1. La8IrPt2 (C2/m): r2SCAN meta-GGA occupation n_5d per Pt atom 8.9, centre of gravity of the occupied Pt 5d states with respect to the Fermi energy -3.58 eV
2. Pd3Zn2Si (Cmmm): r2SCAN meta-GGA Bader volume averaged over Pd sites 16.4 Å³, Bader volume averaged over Zn sites 11.5 Å³, Bader volume averaged over Si sites 11.1 Å³
3. BiCuSe2 (Pnma): r²SCAN+rVV10 shifted to the HSE06 gap calculated absorption onset relative to the band gap 0.39 eV, photon energy hν at the 10 per micron onset of direct absorption 1.60 eV, α_dir(589 nm) 36 per μm, theoretical maximum power conversion efficiency of a 0.5 μm thick solar cell from direct absorption 21.7 %
4. Mn2TiGa (Fm-3m): r2SCAN meta-GGA Mn-3d N(EF) per eV per Mn atom 0.71, Ti-3d N(EF) per eV per Ti atom 0.66, Ga-4s N(EF) per eV per Ga atom 0.033, Ga-4p N(EF) per eV per Ga atom 0.33
5. TiNi7 (Fm-3m): r2SCAN meta-GGA magnetization 0.42 T, spin polarization P at the Fermi energy -80 %
6. Ca2AuGe2Si (Fmmm): r2SCAN meta-GGA unscreened Drude plasma frequency ħω_p 2.07 eV, minimum unscreened ħω_p over polarizations 1.69 eV, lowest plasmon energy 13.44 eV, αs (opaque sample) 55 %, light transmittance τv of a 10 nm layer 22 %, hyperbolic window width 0.00 eV
7. SrCuZnF6 (C2): r²SCAN+U magnetization 0.092 T
8. MgHfIr2 (P4/mmm): r2SCAN meta-GGA Hf-5d N(EF) per eV per Hf atom 0.10, Ir-5d N(EF) per eV per Ir atom 0.30
9. FeCm2SbO7 (Imma): r²SCAN+U occupation n_5s per Sb atom 0.7, occupied Sb 5s band centre relative to the VBM -8.96 eV, occupation n_5p per Sb atom 1.1, occupied Sb 5p band centre relative to the VBM -5.75 eV, occupation n_2p per O atom 5.0, occupied O 2p band centre relative to the VBM -3.37 eV
10. LaIrAl4 (Cmcm): r2SCAN meta-GGA modulus of rigidity (G) 58.5 GPa, Young's modulus 144 GPa, negative ratio of transverse to axial strain 0.23, crystallographic density Dx 6.23 g cm⁻³, bulk modulus under hydrostatic loading 89.3 GPa, universal anisotropy index A^U 0.22
11. C10H14CoN8O2 (C2/m): r²SCAN+rVV10 shifted to the HSE06 gap RI at 589 nm (vibration direction 7° from a) 1.54, refractive index approximately perpendicular to (001) at a wavelength of 589 nm 1.59, refractive index for 589 nm light polarised parallel to the b-axis 1.77
12. K2YbHgF6 (C2): r2SCAN meta-GGA occupation n_5d per Hg atom 10, centre of gravity of the occupied Hg 5d states with respect to the Fermi energy -5.95 eV, occupation n_2p per F atom 5.7, centre of gravity of the occupied F 2p states with respect to the Fermi energy -4.62 eV
13. CsAmPS4 (P21/m): HSE06 hybrid DFT calculated direct band gap 1.46 eV
14. NbPt12Zn3 (P4/mmm): r2SCAN meta-GGA (ρλ)_max (worst transport axis) 19.0 ×10⁻¹⁶ Ω m²
15. Co2Rh3 (C2/m): r2SCAN meta-GGA (ρλ)_max (worst transport axis) 8.72 ×10⁻¹⁶ Ω m², spin polarization of the current -7 %
16. FeNi5Zn2 (I4/mmm): r2SCAN meta-GGA Fe-3d N(EF) per eV per Fe atom 0.24, Ni-3d N(EF) per eV per Ni atom 0.40, Zn-3d N(EF) per eV per Zn atom 0.007